orthorhombic Ag2 Cs2 Hf1 S4 in No. 21 by r2SCAN+rVV10 -> D_calc 5.11 g/cm^3, E_compound − E_competing phases -2 meV/atom, cohesion energy 4.22 eV atom⁻¹
monoclinic F1 O3 V2 in No. 7 by r2SCAN+U fit to orders, mean field -> mean-field T_C from exchange constants fitted to the energies of magnetic configurations 286 K
rhombohedral Ba1 C2 Mn1 O6 in No. 148 by r2SCAN meta-GGA -> D_calc 4.02 g/cm^3, E_compound − E_competing phases 13 meV/atom, cohesion energy 5.84 eV atom⁻¹
rhombohedral C2 O6 Sr1 Zn1 in No. 148 by r2SCAN meta-GGA -> volume per atom 11.6 Å^3/atom
Th7Si3 in P63mc by r2SCAN meta-GGA -> net spin moment 0.00 μ_B/atom
monoclinic Li2 S3 Sn1 in No. 12 by r2SCAN meta-GGA -> formation energy -1.04 eV atom⁻¹
orthorhombic Cu1 F4 K2 in No. 64 by r2SCAN meta-GGA -> D_calc 3.35 g/cm^3, E_compound − E_competing phases -6 meV/atom, cohesion energy 3.86 eV atom⁻¹ [experiment: Cu1 F4 K2 (tetragonal): density = 3.31 g/cm³ (298 K, X-ray density)]
trigonal K1 Sn2 Te3 in No. 164 by r2SCAN meta-GGA -> net spin moment 0.00 μ_B/atom